First-principles data

monoclinic Bi2Ge3Se6 (#8), element: Ge by r2SCAN+D4 -> field gradient Vzz at Ge -4.00 10²¹ V/m², asymmetry η of the gradient at Ge 0.21, quadrupole coupling of ⁷³Ge 18.95 MHz, frequency of ⁷³Ge's highest NQR line 3.15 MHz